Cd1 F8 Zn3 in C2/m | HSE06@PBE | calculated smallest direct gap: 5.619 eV
NiAs-type FeSe, (0001) biaxial strain, ε = -0.75% | DFT-PBE | strain normal to the (0001) plane: 0.487 %
Mg2Bi in P6/mmm | RPBE+SOC | mean Fermi velocity: 7.368 10⁵ m/s
tetragonal PbTiO3 in P4mm, +2.4% uniaxial strain along [100] | DFT-PBE | lowest optical phonon at the zone centre (negative if imaginary): 93.49 cm⁻¹ | mean electronic relative permittivity: 6.194 | long-wavelength refractive index (mean over directions): 2.489; vs observed: unstrained PbTiO3 (P4mm): electronic permittivity 6.25; unstrained PbTiO3 (tetragonal, P4mm): refractive index 2.75 (at 589 nm)
Ba1 Ca3 O4 in C2/m | rigid-ion Morse (force field) | volume: 15.2 Å³ per atom
Cs1 F4 Na1 Ni1 in I4mm | SevenNet-0 (machine-learned potential) (remark: without LO-TO splitting) | highest zone-center phonon: 392 cm⁻¹
Sc2InGaO6 in P-3m1 | DFT-HSE06 | calculated smallest direct gap: 3.759 eV
Ba1 O6 Pb1 Ti2 in P4mm | DFT-PBEsol (remark: without LO-TO splitting) | highest zone-center phonon: 731 cm⁻¹